We ran r2SCAN+rVV10 on C5H5N2NaO4 in P-1, no. 2 and found that its bulk modulus is 22 GPa.
We ran r2SCAN meta-GGA on RuSeS in Fdd2, no. 43 and found that its bulk modulus is 151 GPa.
We ran r2SCAN meta-GGA on InO(OH) (indium oxide hydroxide) in P2_13, no. 198 and found that its bulk modulus is 155 GPa.
We ran r2SCAN meta-GGA on pyrochlore Tl2Pt2O7 and found that its bulk modulus is 199 GPa.